Simulation summary

Crystal  Space group  Case  Functional  Remark  Result
Na$_{2}$SiMoN$_{4}$  No. 82  +3% biaxial strain in the (001) plane  HSE06  doubtful  harmonic average of the effective mass of holes over crystal directions 1.714 m₀
Hf$_{2}$ZrSiO$_{8}$  No. 35  -  PBEsol  -  harmonic average of the effective mass of holes over crystal directions 2.171 m₀
wolframite-type MgWO$_{4}$  No. 13  +1% biaxial strain in the (001) plane  mTASK  doubtful  harmonic average of the effective mass of holes over crystal directions 2.615 m₀
AuRhO$_{2}$  No. 166  +1.8% shear strain between [1-100] and [0001]  BLYP  doubtful  harmonic average of the effective mass of holes over crystal directions 2.200 m₀
ordered Ge$_{0.75}$Si$_{0.25}$C  No. 187  -1% uniaxial strain along [11-20]  GFN1-xTB (tight binding)  doubtful: it relaxed to a cell whose proportions differ from the given one's by over 8%  harmonic average of the effective mass of holes over crystal directions 1.813 m₀; total energy per atom referenced to zero strain 1.728 meV atom⁻¹; uniaxial tensile stress (negative in compression) -2.983 GPa
YGaN$_{2}$  No. 12  -  r2SCAN  -  harmonic average of the effective mass of holes over crystal directions 0.589 m₀
Si$_{2}$H$_{2}$Cl$_{4}$  No. 14  -  rMS-RPBEl  doubtful  harmonic average of the effective mass of holes over crystal directions 6.523 m₀
C$_{8}$H$_{10}$Se$_{4}$  No. 4  -  rVV10  -  harmonic average of the effective mass of holes over crystal directions 1.618 m₀; shear modulus (VRH average) 3.67 GPa; Young's modulus (Voigt–Reuss–Hill average) 10.04 GPa; Poisson's ratio from the Hill-averaged bulk and shear moduli 0.368